compound; symmetry; functional; N(E_F) [per eV per atom]
La3PdCu2In3; P-62m, No. 189; r2SCAN meta-GGA; 0.59
Hf3B3C; Cmcm; r2SCAN meta-GGA; 0.25
Ta6Mo5Mn; Immm, No. 71; r2SCAN meta-GGA; 0.63
Tb4Ni10Ga21; C2/m, No. 12; r2SCAN meta-GGA; 0.28
Ni3RuSi2; Pmc2_1, No. 26; r2SCAN meta-GGA; 0.35
mu-Nb7Co6; -; r2SCAN meta-GGA; 0.94
Ca5Zn4; P2_1/c, No. 14; r2SCAN meta-GGA; 0.85
LaMg2Pd9; P4/mmm, No. 123; r2SCAN meta-GGA; 0.80
Cu8Au4In; Pmm2; r2SCAN meta-GGA; 0.32
Li3Pt2In3; R3m, No. 160; r2SCAN meta-GGA; 0.30
Ca2RhO3; Immm, No. 71; r2SCAN meta-GGA; 0.17
BaMg4Au; Pmma; r2SCAN meta-GGA; 0.63
VCoRuZn; F-43m, No. 216; r2SCAN meta-GGA; 0.17
VMn3Ga2C2; P3m1; r2SCAN meta-GGA; 0.26
Ni4Sn; Imma, No. 74; r2SCAN meta-GGA; 0.85
La2Sc3Si4; P21/c; r2SCAN meta-GGA; 0.82
HfCo6Ge6; P6/mmm, No. 191; r2SCAN meta-GGA; 0.50
La6FeAs2; P-62m, No. 189; r2SCAN+rVV10; 0.95
NbCu; Cmcm, No. 63; r2SCAN meta-GGA; 0.62
HfRhGa4; Cmcm, No. 63; r2SCAN meta-GGA; 0.28
Zr5Bi3N; P63/mcm; r2SCAN meta-GGA; 0.68
Heusler LaCu2In; -; r2SCAN meta-GGA; 0.35
Sc2Au8Zn; Immm; r2SCAN meta-GGA; 0.36
Fe5CoGe6; P2/m; r2SCAN meta-GGA; 0.46